Calculated properties

gas-phase dissociative electron attachment e⁻ + MnMe(CO)2 → Mn(CO)2⁻ + CH3; CCSD(T)//ωB97X-D3(BJ) (remark: not checked against measurements; a ground state's spin is unsure); thermochemical threshold at 0 K 1.61 eV
the aqueous cleavage of the Sn-O bond of Sn(CH3)(OH)2-OSn(OH)2CH3 (a cluster model of a tin-oxo resist) by two HF, 3 further explicit waters, etchant at 1 mol/L, its parts already together, a path on which the metal first binds the new group; LC-ωPBE-D3(BJ)/SMD//B3LYP-D4 (remark: this method missed its lab check; the metal has fewer neighbors than in many solids, so may react far more easily than its film; the metal may hold too few waters; ωB97M-V's barriers on metals are below measured ones; forms with a further bridge, which can be much lower, were left out); free energy of activation ΔG_act (25 °C, max. rise from reactants or any prior minimum) 36.0 kJ/mol; base-10 logarithm of the per-bond Eyring rate in s⁻¹ at 25 °C and a pre-associated etchant concentration of 1 mol L⁻¹ 6.5